Calculated properties

We ran transition-state theory on RPBE//r2SCAN+rVV10 on the reaction O-GaMe2* → O-Ga(CH2)* + CH4 (hydrogen transfer between ligands; following O-H* + GaMe3 → O-GaMe2* + CH4; the grafted Ga is bonded to one O and one OH of the surface) on OH-terminated β-Ga2O3(010) with 5.8 terminal OH/nm² plus 5.8 bridging OH/nm² (slab model with a 1.37 nm² lateral cell) (remark: not checked against measurements; a lower path may exist; other bonds change too) and found that its log10 of the rate constant of crossing the barrier in s⁻¹ (100 °C) is -19.4, its log10 of the rate constant of crossing the barrier in s⁻¹ (200 °C) is -12.6, its log10 of the rate constant of crossing the barrier in s⁻¹ (300 °C) is -8.1 and its log10 of the rate constant of crossing the barrier in s⁻¹ (400 °C) is -4.9.

We ran transition-state theory on ωB97M-V//r2SCAN+rVV10 on the reaction Mg(C5H5)2(g) → MgC5H5* + C5H5* (dissociative adsorption; MgC5H5 goes to the N atom and C5H5 to the Ga atom) at two top atoms that surface each other across a trough (bare Ga and bare N) on clean (10-10)-oriented GaN surface (slab model with a 1.32 nm² lateral cell) (remark: r2SCAN+rVV10 missed its lab check on barriers; a higher saddle may lie on the way; a lower path may exist; crowded by its periodic images; the saddle covers only a later part of the step) and found that its log10 of the rate constant of crossing the barrier in s⁻¹ (from the start of the path, 700 °C) is 11.1, its log10 of the rate constant of crossing the barrier in s⁻¹ (from the start of the path, 900 °C) is 11.5 and its log10 of the rate constant of crossing the barrier in s⁻¹ (from the start of the path, 1100 °C) is 11.7.

We ran transition-state theory on HSE06-D3(BJ)//r2SCAN+rVV10 with a ωB97M-V cluster correction on the reaction GeCl4(g) → GeCl3* + Cl* (dissociative adsorption) at the two atoms of one dimer (bare Ge and bare Ge) on otherwise H-terminated Si(001)-(2×1) (slab model with a 2.36 nm² lateral cell) (remark: r2SCAN+rVV10 missed its lab check on barriers) and found that its log10 of the rate constant of crossing the barrier in s⁻¹ (from the adsorbed state, 800 °C) is 10.9 and its log10 of the rate constant of crossing the barrier in s⁻¹ (from the adsorbed state, 1000 °C) is 11.1.

We ran transition-state theory on r2SCAN+rVV10 on the reaction Pb (adatom) + Ge (top layer) → Pb (top layer) + Ge (adatom) (an adatom's exchange into the top layer) on clean Ge-terminated Si(001)-(2×1) (slab model with a 2.36 nm² lateral cell) (remark: not checked against measurements; a spin crossing wasn't calculated; a structure isn't fully relaxed; its electronic state is in doubt) and found that its log10 of the rate constant of crossing the barrier in s⁻¹ (400 °C) is 2.5, its log10 of the rate constant of crossing the barrier in s⁻¹ (600 °C) is 5.0, its log10 of the rate constant of crossing the barrier in s⁻¹ (800 °C) is 6.5 and its log10 of the rate constant of crossing the barrier in s⁻¹ (1000 °C) is 7.6.

We ran transition-state theory on HSE06-D3(BJ)//r2SCAN+rVV10 on the ligand transfer O* + COF2 → O-COF* + F*, which hands F to a top Hf atom (originally bonded to 5 O) on amorphous HfO2 with an unpassivated surface (periodic surface cell, 1.19 nm² in area) (remark: not checked against measurements; one patch of a glass that a learned potential made) and found that its log10 of the rate constant of crossing the barrier in s⁻¹ (from the adsorbed state, 150 °C) is 11.2, its log10 of the rate constant of crossing the barrier in s⁻¹ (from the adsorbed state, 250 °C) is 11.4 and its log10 of the rate constant of crossing the barrier in s⁻¹ (from the adsorbed state, 350 °C) is 11.5.

We ran transition-state theory on rev-vdW-DF2//r2SCAN+rVV10 on the reaction BCl3 → BCl2* + Cl* (dissociative adsorption) on bare Cu(111) (0.88 nm² cell) (remark: r2SCAN+rVV10 missed its lab check on barriers) and found that its log10 of the rate constant of crossing the barrier in s⁻¹ (from the adsorbed state, 300 °C) is 11.5 and its log10 of the rate constant of crossing the barrier in s⁻¹ (from the adsorbed state, 400 °C) is 11.7.

We ran transition-state theory on r2SCAN+rVV10 on the reaction O-H* + SnI4 → O-SnI3* + HI (first ligand exchange) on hydroxylated (0001) surface of wurtzite-type ZnO, bearing 5.6 bridging OH groups per square nanometre (slab model with a 1.08 nm² lateral cell) (remark: this method missed its lab check on barriers; the polar slab has an unscreened field) and found that its log10 of the rate constant of crossing the barrier in s⁻¹ (from an intermediate, 100 °C) is -19.0, its log10 of the rate constant of crossing the barrier in s⁻¹ (from an intermediate, 200 °C) is -12.3, its log10 of the rate constant of crossing the barrier in s⁻¹ (from an intermediate, 300 °C) is -8.0 and its log10 of the rate constant of crossing the barrier in s⁻¹ (from an intermediate, 400 °C) is -4.9.

When the reaction BH2* → BH* + H* (decomposition of an adsorbed fragment; the group's H moves to a surface C atom that is two bonds from its site) at two neighbouring top atoms (C-BH2 and bare C) on otherwise H-covered 4H-SiC(000-1) (slab model with a 0.98 nm² lateral cell) is calculated with transition-state theory on ωB97M-V//r2SCAN+rVV10 (remark: r2SCAN+rVV10 missed its lab check on barriers), the log10 of the rate constant of crossing the barrier in s⁻¹ (1100 °C) is 8.6, the log10 of the rate constant of crossing the barrier in s⁻¹ (1350 °C) is 9.3 and the log10 of the rate constant of crossing the barrier in s⁻¹ (1600 °C) is 9.8.